DFT-PBEsol predicts that diffusion of the pair of substitutional Ti and a vacancy on Si sites along the (112)[1-10] symmetric tilt grain boundary in C11b MoSi2 (remark: not checked against measurements) has a segregation energy relative to the same defect in bulk MoSi2 (negative = favourable) of -2.23 eV.
DFT-PBEsol predicts that diffusion of the interstitial C along the coincidence interface of tetragonal MoSi2(110) with bcc Ta(110) (3:7 surface cells in registry, relative rotation 24.7°, tantalum strained by 1.4% and -3.1%) (remark: the same calculation in r2SCAN missed its lab check; an idealized interface; the defect probably lies lower away from the interface) has a segregation energy relative to the same defect in bulk MoSi2 (negative = favourable) of -4.69 eV.